{"compound": "Mg₂ZrO₄", "space_group": "Pbam", "method": "DFT-LDA", "mh* (harmonic average over directions) [m₀]": 0.894}
{"compound": "ZnAl2Se2S2", "space_group": "P2", "method": "r²SCAN", "remark": "doubtful", "mh* (harmonic average over directions) [m₀]": 0.849}